Simulation summary

Q: What does ωB97M-V//ωB97X-D3(BJ) give for the reaction MoF4(OH)(g) → MoF4(g) + OH(g) (remark: not checked against measurements)?
A: The D_0 is 3.27 eV.

Q: What does PBE0-D3(BJ)//ωB97X-D3(BJ) give for the gas-phase dissociation HfI(NMe2)2 → Hf(NMe2)2 + I (remark: not checked against measurements)?
A: The D_0 is 3.88 eV.

Q: What does PBE0-D3(BJ)//ωB97X-D3(BJ) give for the gas-phase dissociation Rh(acac)3 → Rh(acac)2 + acac (acac: acetylacetonato) (remark: not checked against measurements)?
A: The D_0 is 2.85 eV.

Q: What does B2GP-PLYP-D3(BJ)//ωB97X-D3(BJ) give for the gas-phase dissociation SiCl4(NHMe2) → SiCl4 + HNMe2 (remark: not checked against measurements)?
A: The D_0 is 0.18 eV.

Task: estimate the ωB97M-V//ωB97X-D3(BJ) result for the reaction AsOI(g) → AsO(g) + I(g) (remark: not checked against measurements).
Answer: D_0 2.05 eV

Q: What does CCSD(T)//ωB97X-D3(BJ) give for the gas-phase dissociation MoOCl(NMe2) → MoO(NMe2) + Cl (remark: not checked against measurements; some of this molecule's thresholds have a large triples correction; a ground state's spin is unsure)?
A: The D_0 is 4.42 eV.

Task: estimate the CCSD(T)//ωB97X-D3(BJ) result for the gas-phase dissociation OsMe → Os + CH3 (remark: not checked against measurements).
Answer: D_0 2.36 eV

Q: What does r²SCAN-D4//ωB97X-D3(BJ) give for the reaction La(SH)3(g) → La(SH)2(g) + SH(g) (remark: not checked against measurements)?
A: The D_0 is 3.97 eV.

Task: estimate the ωB97M-V//ωB97X-D3(BJ) result for the reaction SiCl3(NSi2H6)(g) → SiCl3(g) + NSi2H6(g) (remark: not checked against measurements).
Answer: D_0 5.01 eV

Q: What does PBE0-D3(BJ)//ωB97X-D3(BJ) give for the reaction YOBr(g) → YO(g) + Br(g) (remark: not checked against measurements)?
A: The D_0 is 4.08 eV.

Q: What does B2GP-PLYP-D3(BJ)//ωB97X-D3(BJ) give for the gas-phase dissociation Sn(OH)(acac) → Sn(OH) + acac (acac: acetylacetonato) (remark: not checked against measurements)?
A: The D_0 is 4.06 eV.

Task: estimate the ωB97M-V//ωB97X-D3(BJ) result for the gas-phase dissociation Mo(Me-amd) → Mo + Me-amd (Me-amd: N,N'-dimethylacetamidinato) (remark: not checked against measurements).
Answer: D_0 2.69 eV